First-principles data

| crystal | case | functional | remark | result |
|---|---|---|---|---|
| a-SiO₂ (4.1 OH/nm²) | full inhibitor layer of chlorotrimethylsilane (bound by SiMe3Cl + H* → SiC3H9* + HCl), lateral cell area 1.45 nm², 2.8 molecules per square nanometre | r2SCAN+rVV10 | one patch of a glass that a learned potential made; the slab has a lower form; this layer may not form | top of the occupied states of the slab on the absolute (vacuum) energy scale -6.93 eV; conduction band minimum of the slab relative to vacuum -1.23 eV |
| NH₂/NH-terminated a-Si₃N₄ (4.3 NH₂ nm⁻², 4.3 NH nm⁻²) | etch step (*N)3SiF + HF(g) + H2O(g) → (*N)2SiF2 + *NH + H2O(g) (HF breaking the Si-N back bond, with H2O as the proton's relay), Si site, starting coordination 1 F (1.61 Å) + 3 N (1.74, 1.74, 1.75 Å), rupture of the 1.74 Å bond, lateral cell area 1.16 nm² | r2SCAN+rVV10 | one patch of a glass that a learned potential made; one site of one small amorphous model; the surface is metastable, as it has a lower form | energy of the highest occupied state of the initial slab, referenced to vacuum -4.72 eV; E_LUMO − E_vac of the slab before reaction -0.86 eV |
| (2×1) Si(100) with one chlorine atom chemisorbed on each atom of the surface dimers | etch step (*Si)2(*SiCl)Si• + ClF3(g) → (*Si)2(*SiCl)SiF + ClF2(g) (the dangling bond taking F from ClF3), simulation box with 1.18 nm² in-plane area | r2SCAN+rVV10 | its k-points omit Γ, so the gap may be too wide | energy of the highest occupied state of the initial slab, referenced to vacuum -6.07 eV; E_LUMO − E_vac of the slab before reaction -4.94 eV |